First-principles data

r²SCAN predicts that Y3RhZn2 in P4/mmm, #123 has an electronic density of states near the Fermi level (within about 0.4 eV) of 0.634 states/eV per atom.